First-principles data

compound  symmetry  case  theory  remark  result
NiAl  Pm-3m  interstitial C  PBEsol + defect scattering theory  not checked against measurements; another form has nearly the same energy  dρ_0/dc (c → 0) 8.51 μΩ cm per at.%
HfSi2  Cmcm  carbon interstitial defect (C_i)  r2SCAN + defect scattering theory  not checked against measurements  average residual resistivity per at.% over crystal directions, dilute limit 40.8 μΩ cm per at.%; dilute-limit defect resistivity per at.% for current along a 22.5 μΩ cm per at.%; b-axis residual resistivity per atomic percent in the dilute limit 68.4 μΩ cm per at.%; c-axis residual resistivity per atomic percent in the dilute limit 31.5 μΩ cm per at.%
RhSi  P2_13  oxygen interstitial defect (O_i)  r2SCAN + defect scattering theory  not checked against measurements; only the initial slope, as a whole at.% may add far less  dρ_0/dc (c → 0) 572 μΩ cm per at.%
Ta  Im-3m  substitutional silver (Ag_Ta)  r2SCAN + defect scattering theory  -  dρ_0/dc (c → 0) 4.15 μΩ cm per at.%
ZrSi2  Cmcm  titanium incorporated on the silicon sublattice (Ti_Si), 4c Si position, closest atom Si at 2.60 Å  RPBE + defect scattering theory  not checked against measurements; it's magnetic in only some functionals  average residual resistivity per at.% over crystal directions, dilute limit 86.7 μΩ cm per at.%
TiSi  Pnma  fluorine interstitial defect (F_i)  LAK + defect scattering theory  not checked against measurements; only the initial slope, as a whole at.% may add far less  average residual resistivity per at.% over crystal directions, dilute limit 38.3 μΩ cm per at.%
CoSi  P2_13  boron interstitial defect (B_i)  r2SCAN + defect scattering theory  not checked against measurements; only the initial slope, as a whole at.% may add far less; may not be converged with the cell's size  dρ_0/dc (c → 0) 738 μΩ cm per at.%
CaAl4  I4/mmm  aluminum antisite on the calcium site (Al_Ca)  RPBE + defect scattering theory  not checked against measurements  average residual resistivity per at.% over crystal directions, dilute limit 8.81 μΩ cm per at.%